## single Ir adatom on the Cu(110) surface
transition-state theory on RPBE with r2SCAN+rVV10's prefactor results
remark: the same calculation in r2SCAN+rVV10 missed its lab check on barriers; the adatom is metastable, as it's lower once it enters or rearranges the surface; the prefactor is assumed, and may be tenfold off
atomic exchange rate per path, adatom with surface atom, at 25 °C: 1.7e+08 s⁻¹
atomic exchange rate per path, adatom with surface atom, at 100 °C: 1.1e+09 s⁻¹
atomic exchange rate per path, adatom with surface atom, at 250 °C: 9.8e+09 s⁻¹
atomic exchange rate per path, adatom with surface atom, at 400 °C: 3.2e+10 s⁻¹